At the r2SCAN+rVV10 level, one cadmium atom on an unsupported 1H-WS$_2$ monolayer with a pair of sulfur vacancies stacked directly above one another in the two faces (adatom at its binding site) shows a Bader charge of Cd of 0.05 e, a Hirshfeld moment of Cd of 0.00 μB, a net spin moment of 0 μB, a shortest Cd-S distance of 3.80 Å and a shortest Cd-W distance of 4.17 Å.

According to HSE06 on r2SCAN geometries (VASP), Ge on P's site at the intrinsic stacking fault on (111) in InP in F-43m (charge -1, relative to its site in the bulk on the polar fault's lower-energy side) (remark: not checked against measurements; uncertain by about 0.005 eV from the potential step across the fault) has a site energy (0.4 Å from the fault's middle towards the anion face, in hexagonal stacking) of 0.027 eV, a site energy (3.0 Å from the fault's middle towards the cation face, in hexagonal stacking) of 0.038 eV and a site energy (3.9 Å from the fault's middle towards the anion face, in cubic stacking) of 0.005 eV.

According to r2SCAN+rVV10, the band of the skeletal bend at N bonded to two C and two Hf (mixed with the rock of CH3 bonded to N; the higher in wavenumber of 2 such; one mode per cell) at the reacting site after the step SiMe3(NMe2) → SiMe3* + NMe2* on bare monoclinic HfO2(-111) (1.3 nm² cell) (remark: the product may have lower forms) has a share of the named motion in the band of 59 %.

According to CCSD(T)//ωB97X-D3(BJ), the gas-phase dissociative ionization e⁻ + WH2F3 → WH2F2 + F⁺ + 2 e⁻ (remark: not checked against measurements; a ground state's spin is unsure) has a thermochemical threshold energy at 0 K of 22.05 eV.

According to HSE06 on r2SCAN geometries, an O atom (bonded to 1 In and 2 Zn; 3.37 Å from the defect) at an O vacancy (charge +2; the missing O was bonded to 3 In and 1 Ga; nearest metals In at 2.4 Å, In at 2.6 Å, Ga at 2.7 Å, In at 3.0 Å and Zn at 3.6 Å) in a-InGaZnO$_4$ (low density, 4.75 g/cc) (remark: such values missed their lab check; a learned potential made the glass; the structure isn't a minimum in HSE06; includes a lasting rearrangement of the glass) has a quadrupole coupling C_Q of ¹⁷O of 6.42 MHz.

According to DFT-r2SCAN, a free-standing 0.87 nm diameter [110] nanowire of CoSi2 in Fm-3m (18 atoms per repeat, as Co6Si12, 300 K, current along the wire) (remark: not checked against measurements) has a ballistic conductance (Fermi level shifted by -0.2 eV) of 6.94 G₀, a ballistic conductance (Fermi level shifted by -0.1 eV) of 5.87 G₀, a ballistic conductance (Fermi level shifted by +0.1 eV) of 5.00 G₀ and a ballistic conductance (Fermi level shifted by +0.2 eV) of 5.10 G₀.

According to ωB97M(2) with measured sublimation enthalpies, the reaction Mo(PhMe)2(g) + 28/3 O3(g) → Mo(s) + 14 CO2(g) + 8 H2(g) (remark: the same calculation in ωB97M-V missed its lab check) has a reaction enthalpy at 298 K of -75.52 eV.

At the HSE06 ΔSCF on r2SCAN+rVV10 geometries level, a C atom (in C4H13MoN2; bonded to 3 H and N; 2.5 Å above the adsorbate-free surface's top heavy atom; one of 2 alike) of the adsorbed product of the step O-Mo(NMe2)3* → O-MoH(NMe2)2* + MeN=CH2 (earlier: Mo(NMe2)4 binds at O-H and loses NMe2 as HNMe2) on SiO$_2$(101) (α-cristobalite, single SiOH: 4.9 nm⁻²) (θ = 0.61 nm⁻²) (remark: not checked against measurements; not fully relaxed in its magnetic state; the product may have lower forms) shows a core-level C 1s binding-energy shift (relative to C bonded to 3 H and N in gaseous Mo(NMe2)4) of 0.91 eV.

At the DFT (LDA) level, the P21/c monoclinic phase of HfO$_2$ with Sr dopants at 3.12% of cation sites and charge-neutralizing O vacancies at 1.56% of sites (in-plane cell vectors of the polar phase's (111) plane scaled by +3% biaxial strain, own orientation of lowest energy, one special quasi-random Hf$_{31}$SrO$_{63}$ cell) (remark: not checked against measurements) shows a shortest edge of the pseudocubic cell of 4.922 Å, a middle edge of the pseudocubic cell of 5.090 Å and a longest edge of the pseudocubic cell of 5.290 Å.

At the harmonic transition-state theory on r2SCAN+rVV10//rev-vdW-DF2 level, the reaction PH* → H* + P* on Si-terminated MnP-type RhSi(011) (axes b < a < c) (remark: the same calculation in rev-vdW-DF2 missed its lab check on barriers) shows a log10 of the forward rate constant in s⁻¹ (200 °C) of 9.0, a log10 of the forward rate constant in s⁻¹ (300 °C) of 9.7, a log10 of the forward rate constant in s⁻¹ (400 °C) of 10.2 and a log10 of the backward rate constant in s⁻¹ (300 °C, per site at unit coverages) of 6.7.

At the scalar-relativistic r2SCAN level, the Ar–Ni pair (neutral atoms, isolated) (positive sign corresponds to δ+ on Ni, lowest electronic state obtained) shows a dipole moment (0.2 Å apart) of 1.04 D, a dipole moment (0.25 Å apart) of -4.64 D, a dipole moment (0.3 Å apart) of -4.09 D, a dipole moment (0.35 Å apart) of -4.06 D, a dipole moment (0.4 Å apart) of -4.08 D and a dipole moment (0.45 Å apart) of -3.98 D.

At the transition-state theory on rev-vdW-DF2//r2SCAN+rVV10 level, the reaction O-H* + Ru(EtCp)(dmpd) → O-Ru(EtCp)* + Hdmpd (Ru(EtCp)(dmpd) = (2,4-dimethylpentadienyl)(ethylcyclopentadienyl)ruthenium) on amorphous Al$_2$O$_3$ surface bearing 7.2 OH groups per nm² (at a gas pressure of 10 Pa, in a 1.11 nm² simulation cell) (remark: this method missed its lab check on sticking probabilities; crowded by its periodic images; one patch of a glass that a learned potential made; the slab has a lower form) shows a Arrhenius activation energy of the reaction from the adsorbed state (250 °C) of 1.25 eV, a log10 of the rate constant of the reaction from the adsorbed state in s⁻¹ (250 °C) of -0.3, a log10 of the reverse rate constant in s⁻¹ (250 °C) of 9.2 and a log10 of the reaction probability per collision (250 °C) of -9.2.

According to PBEsol on rescaled r2SCAN geometries, the V_Mo–H complex in dimolybdenum carbide in Pbcn, No. 60 (remark: not checked against measurements) has a log10 of the vacancies per host atom needed to trap half of the H (100 °C) of -3.7, a log10 of the vacancies per host atom needed to trap half of the H (400 °C) of -2.2 and a log10 of the vacancies per host atom needed to trap half of the H (800 °C) of -1.5.

At the unimolecular rate theory on CCSD(T)//PBE0-D3(BJ) level, gaseous WO2F (10 Pa diluted in 100 Pa N$_2$) (remark: the same calculation in ωB97M-V missed its lab check on main-group rates) shows a log10 of an upper bound on the total one-step unimolecular decomposition rate in s⁻¹ (100 °C) of -67.1, a log10 of an upper bound on the total one-step unimolecular decomposition rate in s⁻¹ (200 °C) of -50.1, a log10 of an upper bound on the total one-step unimolecular decomposition rate in s⁻¹ (300 °C) of -39.2 and a log10 of an upper bound on the total one-step unimolecular decomposition rate in s⁻¹ (400 °C) of -31.5.

According to r2SCAN+rVV10, antipolar orthorhombic (Pbca) Hf0.5Zr0.5O2 with Mg on 3.12% of the cation sites and compensating vacancies on 1.56% of the O sites (clamped to the polar phase's (111) plane at -3% biaxial strain, in its own lowest orientation, one quasi-random Zr16Hf15MgO63 cell) has an effective coordination number of O of 3.4 and a mean bond length of O of 2.115 Å.

According to ωB97M-V//ωB97X-D3(BJ), the gas-phase dissociation SbH2(SH)⁺ → SbH(SH)⁺ + H (remark: not checked against measurements) has a dissociation energy at 0 K of 1.49 eV.